We ran DFT (PBEsol) on Sr2CuInO3S (space group P4/nmm) (+1.6% biaxial strain in the (001) plane, other dimensions held) and found that its minimum optical phonon frequency ω_min at the Γ point (imaginary modes negative) is -76.04 cm⁻¹. When tetragonal CCdN2 (space group I-42d, no. 122) ((100)-plane biaxial strain: +1.5%) is calculated with DFT (PBEsol), the minimum optical phonon frequency ω_min at the Γ point (imaginary modes negative) is 30.73 cm⁻¹. We ran rigid-ion Morse (force field) on tetragonal BaLi2O4Ti (space group I-42m, no. 121) and found that its minimum optical phonon frequency ω_min at the Γ point (imaginary modes negative) is 137.3 cm⁻¹. When trigonal AgI6LaRb2 (space group P-3m1, no. 164) is calculated with PET-MAD-S 1.6 (machine-learned potential), the minimum optical phonon frequency ω_min at the Γ point (imaginary modes negative) is 13.00 cm⁻¹. When hexagonal RhY (space group P6_3/mmc, no. 194) is calculated with hybrid DFT (HSE06), the minimum optical phonon frequency ω_min at the Γ point (imaginary modes negative) is 120.4 cm⁻¹. We ran DFT (PBEsol) on Pb5S4Te (space group R-3m) (-2% biaxial strain in the (11-20) plane) and found that its minimum optical phonon frequency ω_min at the Γ point (imaginary modes negative) is 30.80 cm⁻¹. When tetragonal CdCo2P2 (space group I4/mmm, no. 139) is calculated with DFT (PBEsol), the minimum optical phonon frequency ω_min at the Γ point (imaginary modes negative) is 118.1 cm⁻¹. We ran PET-OMat-S (machine-learned potential) on Sc2CoIn (space group P4/mmm) (-1.5% biaxial strain in the (100) plane) and found that its minimum optical phonon frequency ω_min at the Γ point (imaginary modes negative) is 108.8 cm⁻¹.